Simulation summary

amorphous Ga-Zn oxide (Ga:Zn = 2:1), O atom (bonded to 2 Ga and 1 Zn; 3.83 Å from the defect) at interstitial H (charge -1; as H on metal; nearest metals Ga at 1.6 Å, Zn at 1.8 Å, Ga at 2.9 Å, Ga at 3.2 Å and Zn at 3.2 Å) by HSE06 on r2SCAN geometries (remark: such values missed their lab check; a learned potential made the glass; usually not the lowest form at this charge) → ¹⁷O quadrupolar coupling constant C_Q -5.04 MHz
indium gallium oxide (amorphous, 1 In per 1 Ga), O atom (bonded to 3 Ga; 2.71 Å from the defect) at an O vacancy with one H 3.2 Å away (charge -1; as H on metal; the missing O was bonded to 1 In and 2 Ga; the metals nearest to the vacant site are In at 1.7 Å, Ga at 1.7 Å, Ga at 2.2 Å, Ga at 2.6 Å and Ga at 3.5 Å) by DFT (r2SCAN) (remark: such values missed their lab check; a learned potential made the glass; metals trap two of the electrons, and in HSE06 such forms are almost never as stable as charge +1; includes a lasting rearrangement of the glass) → ¹⁷O quadrupolar coupling constant C_Q 5.58 MHz, EFG asymmetry parameter η 0.81
gallium zinc oxide (amorphous, 1 Ga per 5 Zn), O atom (bonded to 4 Zn; 3.08 Å from the defect) at an O vacancy holding one H (charge +1; as H on metal; the missing O was bonded to 5 Zn; nearest metals Zn at 2.1 Å, Zn at 2.1 Å, Zn at 2.4 Å, Zn at 2.4 Å and Zn at 2.8 Å) by HSE06 on r2SCAN geometries (remark: such values missed their lab check; a learned potential made the glass) → ¹⁷O quadrupolar coupling constant C_Q -3.28 MHz
amorphous oxide with a metal composition of In:Ga:Zn = 1:1:2, O atom (bonded to 1 In, 1 Ga and 2 Zn; 3.48 Å from the defect) at interstitial H (charge -1; as a hydroxyl; nearest metals Zn at 2.5 Å, Zn at 2.5 Å, Zn at 2.7 Å, Ga at 2.8 Å and In at 3.1 Å) by DFT (r2SCAN) (remark: such values missed their lab check; a learned potential made the glass; it may ionize in a larger cell; metals trap two of the electrons, and in HSE06 such forms are almost never as stable as charge +1; includes a lasting rearrangement of the glass) → ¹⁷O quadrupolar coupling constant C_Q 3.60 MHz, EFG asymmetry parameter η 0.87
amorphous oxide with a metal composition of In:Ga:Zn = 10:1:1, O atom (bonded to 4 In; 3.97 Å from the defect) at interstitial H (charge +1; as a hydroxyl; nearest metals In at 2.8 Å, In at 2.9 Å, In at 2.9 Å, In at 3.0 Å and In at 3.0 Å) by HSE06 on r2SCAN geometries (remark: such values missed their lab check; a learned potential made the glass; includes a lasting rearrangement of the glass; the sign means little, as η is near 1) → ¹⁷O quadrupolar coupling constant C_Q 1.98 MHz
amorphous Ga2O3, O atom (bonded to 3 Ga; 2.72 Å from the defect) at interstitial H (charge +1; as a hydroxyl; nearest metals Ga at 2.4 Å, Ga at 2.5 Å, Ga at 2.8 Å, Ga at 3.0 Å and Ga at 3.1 Å) by LAK on r2SCAN geometries (remark: such values missed their lab check; a learned potential made the glass; includes a lasting rearrangement of the glass) → ¹⁷O quadrupolar coupling constant C_Q 4.87 MHz
amorphous oxide with a metal composition of In:Ga:Zn = 1:2:1, O atom (bonded to 2 Ga and 1 Zn at 1.81 to 2.01 Å), defect-free quenched configuration #6 by r2SCAN with semicore states (remark: such values missed their lab check; a learned potential made the glass) → ¹⁷O quadrupolar coupling constant C_Q 5.25 MHz
indium gallium oxide (amorphous, 2 In per 1 Ga), O atom (bonded to 3 In and 1 Ga; 2.56 Å from the defect) at an O vacancy (charge 0; the missing O was bonded to 2 In and 1 Ga; nearest metals Ga at 1.7 Å, In at 1.9 Å, In at 2.4 Å, In at 3.0 Å and Ga at 3.1 Å) by LAK on r2SCAN geometries (remark: such values missed their lab check; a learned potential made the glass) → ¹⁷O quadrupolar coupling constant C_Q 1.60 MHz
amorphous oxide with a metal composition of In:Ga:Zn = 2:1:2, O atom (bonded to 1 In, 1 Ga and 2 Zn; 2.95 Å from the defect) at an O vacancy holding two H (charge 0; as two H on metals; the missing O was bonded to 3 In and 1 Zn; nearest metals In at 2.0 Å, Zn at 2.1 Å, In at 2.2 Å, In at 2.3 Å and Zn at 3.6 Å) by DFT (r2SCAN) (remark: such values missed their lab check; a learned potential made the glass) → ¹⁷O quadrupolar coupling constant C_Q -2.54 MHz, EFG asymmetry parameter η 0.50
amorphous oxide with a metal composition of In:Ga:Zn = 3:1:2, O atom (bonded to 2 In and 1 Ga; 3.40 Å from the defect) at two interstitial H from a split H2 (charge 0; as one H on metal and a hydroxyl; the metals nearest to either H are Zn at 1.6 Å, Zn at 1.9 Å, Ga at 2.3 Å, Zn at 2.5 Å and In at 2.7 Å) by DFT (r2SCAN) (remark: such values missed their lab check; a learned potential made the glass; includes a lasting rearrangement of the glass) → ¹⁷O quadrupolar coupling constant C_Q 5.00 MHz, EFG asymmetry parameter η 0.18
amorphous In-Ga-Zn oxide (In:Ga:Zn = 3:2:1), O atom (bonded to 2 In and 2 Ga; 2.51 Å from the defect) at an O vacancy (charge +2; the missing O was bonded to 1 In, 2 Ga and 1 Zn; nearest metals In at 2.3 Å, Zn at 2.4 Å, Ga at 2.6 Å, Ga at 2.7 Å and Ga at 3.1 Å) by HSE06 on r2SCAN geometries (remark: such values missed their lab check; a learned potential made the glass) → ¹⁷O quadrupolar coupling constant C_Q -1.72 MHz
amorphous oxide with a metal composition of In:Ga:Zn = 1:4:1, O atom (bonded to 3 Ga at 1.86 to 1.96 Å), defect-free quenched configuration #3 by LAK on r2SCAN geometries (remark: such values missed their lab check; a learned potential made the glass) → ¹⁷O quadrupolar coupling constant C_Q 4.26 MHz
amorphous-phase In2O3, O atom (bonded to 3 In; 3.40 Å from the defect) at interstitial H (charge -1; as a hydroxyl; nearest metals In at 2.6 Å, In at 2.7 Å, In at 2.7 Å, In at 2.8 Å and In at 2.9 Å) by DFT (r2SCAN) (remark: such values missed their lab check; a learned potential made the glass; it may ionize in a larger cell; metals trap two of the electrons, and in HSE06 such forms are almost never as stable as charge +1; includes a lasting rearrangement of the glass) → ¹⁷O quadrupolar coupling constant C_Q 4.26 MHz, EFG asymmetry parameter η 0.54
gallium zinc oxide (amorphous, 1 Ga per 2 Zn), O atom (bonded to 1 Ga and 3 Zn; 3.58 Å from the defect) at an O vacancy with one H 2.4 Å away (charge -1; as H on metal; the missing O was bonded to 1 Ga and 3 Zn; the metals nearest to the vacant site are Zn at 1.6 Å, Ga at 1.8 Å, Zn at 2.0 Å, Zn at 2.5 Å and Zn at 3.5 Å) by DFT (r2SCAN) (remark: such values missed their lab check; a learned potential made the glass; metals trap two of the electrons, and in HSE06 such forms are almost never as stable as charge +1) → ¹⁷O quadrupolar coupling constant C_Q 2.89 MHz, EFG asymmetry parameter η 0.40
amorphous In-Ga-Zn oxide (In:Ga:Zn = 2:3:1), O atom (bonded to 1 In, 1 Ga and 1 Zn; 3.78 Å from the defect) at interstitial H (charge -1; as a hydroxyl; nearest metals Ga at 2.5 Å, In at 2.7 Å, In at 2.8 Å, In at 3.0 Å and Ga at 3.0 Å) by HSE06 on r2SCAN geometries (remark: such values missed their lab check; a learned potential made the glass; it may ionize in a larger cell; metals trap two of the electrons, and in HSE06 such forms are almost never as stable as charge +1) → ¹⁷O quadrupolar coupling constant C_Q 5.67 MHz
amorphous oxide with a metal composition of In:Ga:Zn = 4:1:1, O atom (bonded to 2 In and 1 Ga at 1.88 to 2.13 Å), defect-free quenched configuration #5 by LAK on r2SCAN geometries (remark: such values missed their lab check; a learned potential made the glass) → ¹⁷O quadrupolar coupling constant C_Q 5.04 MHz
indium zinc oxide (amorphous, 1 In per 5 Zn), O atom (bonded to 4 Zn; 3.84 Å from the defect) at interstitial H (charge +1; as a hydroxyl; nearest metals Zn at 2.2 Å, Zn at 2.4 Å, Zn at 2.6 Å, Zn at 2.7 Å and In at 2.8 Å) by DFT (r2SCAN) (remark: such values missed their lab check; a learned potential made the glass) → ¹⁷O quadrupolar coupling constant C_Q -3.09 MHz, EFG asymmetry parameter η 0.76
indium gallium oxide (amorphous, 1 In per 2 Ga), O atom (bonded to 3 Ga; 1.70 Å from the defect) at interstitial H (charge +1; as a hydroxyl; nearest metals Ga at 2.3 Å, Ga at 2.7 Å, In at 2.7 Å, Ga at 2.8 Å and Ga at 2.9 Å) by DFT (r2SCAN) (remark: such values missed their lab check; a learned potential made the glass; includes a lasting rearrangement of the glass; the sign means little, as η is near 1) → ¹⁷O quadrupolar coupling constant C_Q 4.05 MHz, EFG asymmetry parameter η 0.98
indium gallium oxide (amorphous, 3 In per 1 Ga), O atom (bonded to 3 In and 1 Ga at 1.99 to 2.20 Å), defect-free quenched configuration #8 by LAK on r2SCAN geometries (remark: such values missed their lab check; a learned potential made the glass) → ¹⁷O quadrupolar coupling constant C_Q 2.70 MHz
amorphous InGaZnO4 cooled from the melt at 270 K/ps, O atom (bonded to 3 In and 1 Ga; 3.32 Å from the defect) at an O vacancy (charge +2; the missing O was bonded to 1 In, 1 Ga and 1 Zn; nearest metals Zn at 1.9 Å, In at 2.2 Å, Zn at 2.5 Å, Ga at 3.1 Å and Zn at 3.4 Å) by DFT (r2SCAN) (remark: such values missed their lab check; a learned potential made the glass; includes a lasting rearrangement of the glass) → ¹⁷O quadrupolar coupling constant C_Q 2.21 MHz, EFG asymmetry parameter η 0.88
indium zinc oxide (amorphous, 2 In per 1 Zn), O atom (bonded to 4 In; 2.44 Å from the defect) at an O vacancy holding one H (charge +1; as H on metal; the missing O was bonded to 3 In and 1 Zn; nearest metals In at 2.1 Å, Zn at 2.4 Å, In at 2.6 Å, In at 2.7 Å and In at 3.0 Å) by HSE06 on r2SCAN geometries (remark: such values missed their lab check; a learned potential made the glass; includes a lasting rearrangement of the glass) → ¹⁷O quadrupolar coupling constant C_Q -1.21 MHz
gallium zinc oxide (amorphous, 1 Ga per 1 Zn), O atom (bonded to 2 Ga and 1 Zn; 2.36 Å from the defect) at an O vacancy (charge +2; the missing O was bonded to 2 Ga and 1 Zn; nearest metals Zn at 1.8 Å, Ga at 2.0 Å, Ga at 2.4 Å, Ga at 3.0 Å and Zn at 3.2 Å) by LAK on r2SCAN geometries (remark: such values missed their lab check; a learned potential made the glass; the sign means little, as η is near 1) → ¹⁷O quadrupolar coupling constant C_Q 4.86 MHz
amorphous oxide with a metal composition of In:Ga:Zn = 2:1:1, O atom (bonded to 2 In, 1 Ga and 1 Zn; 3.85 Å from the defect) at an O vacancy holding one H (charge +1; as H on metal; the missing O was bonded to 3 In and 1 Zn; nearest metals In at 2.0 Å, Zn at 2.0 Å, In at 2.3 Å, In at 2.4 Å and Ga at 3.2 Å) by DFT (r2SCAN) (remark: such values missed their lab check; a learned potential made the glass) → ¹⁷O quadrupolar coupling constant C_Q -2.74 MHz, EFG asymmetry parameter η 0.75
amorphous In-Zn oxide (In:Zn = 1:1), O atom (bonded to 3 In and 1 Zn; 3.63 Å from the defect) at an O vacancy (charge +2; the missing O was bonded to 3 In and 1 Zn; nearest metals In at 2.0 Å, Zn at 2.2 Å, In at 2.4 Å, In at 2.5 Å and In at 3.5 Å) by LAK on r2SCAN geometries (remark: such values missed their lab check; a learned potential made the glass) → ¹⁷O quadrupolar coupling constant C_Q -1.47 MHz